- K2Ba(SO4)2 (space group R-3m): r²SCAN mean Bader charge (K) 0.89 e, mean Bader charge (Ba) 1.70 e, mean Bader charge (S) 4.06 e, mean Bader charge (O) -1.45 e
- Rh5Zn2GeB2 (space group P4/mbm): r²SCAN states at the Fermi level 0.21 per eV per atom
- Ca3LaRh8 (space group R3m): r²SCAN bulk modulus 138 GPa
- In₃SnBi (space group C2/m, No. 12): r2SCAN+rVV10 nearest neighbours (Sn–Sn) 3.03 Å, nearest neighbours (In–In) 3.04 Å, nearest neighbours (Sn–Bi) 3.12 Å
- Ag₂HgSiO₄ (space group Fmm2, No. 42): r²SCAN mean Bader basin volume (Ag) 19.4 Å³, mean Bader basin volume (Hg) 19.6 Å³, mean Bader basin volume (Si) 2.9 Å³, mean Bader basin volume (O) 13.4 Å³
- BiCrTaO6 (space group Cmm2): r2SCAN+U electrons per atom (filled shells, Ta 5d) 2.3, band centre from the valence band top (filled shells, Ta 5d) -4.92 eV, electrons per atom (filled shells, O 2p) 4.9, band centre from the valence band top (filled shells, O 2p) -3.76 eV
- Mg₂Co₃Zn (space group R3̄m, No. 166): r²SCAN magnetic moment 0.70 μB per atom
- LaYPS (space group R3m): r²SCAN formation energy -2.15 eV per atom
- Ti₂TaNbC₄ (space group P2/m, No. 10): r²SCAN quadrupole coupling size (Nb) 7.47 MHz, highest NQR line (Nb) 1.24 MHz
- Na₂TlHoI₆ (space group R3, No. 146): r2SCAN+rVV10 distance to the next valence band 0.39 eV
- TiTa₂W₈ (space group C2/m, No. 12): r²SCAN mean Bader charge (Ti) 1.25 e, mean Bader charge (Ta) 0.62 e, mean Bader charge (W) -0.31 e
- Mn2Co (space group Cmcm): r²SCAN mean Bader charge (Mn) 0.26 e, mean Bader charge (Co) -0.52 e
- CaGe (space group Cmcm): r²SCAN interband ε2 (3 eV) 12, interband ε2 (5 eV) 7.0
- TiTaWRu (space group P4mm): r²SCAN reflectance (450 nm) 55 %, reflectance (550 nm) 57 %, reflectance (633 nm) 59 %, reflectance (650 nm) 59 %
- YPoBr (space group Pmmn): r2SCAN+rVV10 electron mass (along b) 0.50 m_e, electron mass (along a) 0.84 m_e, electron mass (along c) 1.6 m_e
- CaMgAgGa (space group F-43m): r²SCAN nearest neighbours (Ca–Ag) 3.02 Å, nearest neighbours (Ca–Ga) 3.02 Å, nearest neighbours (Mg–Ag) 3.02 Å